Formula, Symmetry, Theory, Volume per atom [Å³ per atom]
Zn4S3Se, P3m1, PET-OMat-S+D3(BJ) (machine-learned potential), 20